Simulation summary

Formula  Case  Functional  Shortest nonbonded distance from Cl of the adsorbed species to Al of the substrate surface [Å]
SiMe3Cl adsorbed on fluorinated α-Al2O3(0001), with 15.3 bridging F per nm²  molecular adsorption, coverage 0.73 nm⁻²  r²SCAN+rVV10  3.78